Calculations on a (101) film of NbPd (about 9 Å thick ({111} on the underlying cubic axes)) with HSEsol yield a work function of 4.70 eV.
Calculations on the La$_{3}$RhAl$_{3}$Sn$_{2}$ (10$\bar{1}$0) surface [P$\bar{6}$2m, #189] (d$_{slab}$ = 12.9 Å) with HSE06 yield a work function of 3.02 eV.
With HSE06, we obtain for the Nb$_{8}$Au (100) surface [I4/mmm, #139] (d$_{slab}$ = 9.7 Å) a work function of 3.79 eV.
Calculations on the WMoGe$_{2}$ (11$\bar{2}$0) surface [P$\bar{6}$m2, #187] (d$_{slab}$ = 11.1 Å) with LDA yield a work function of 4.67 eV.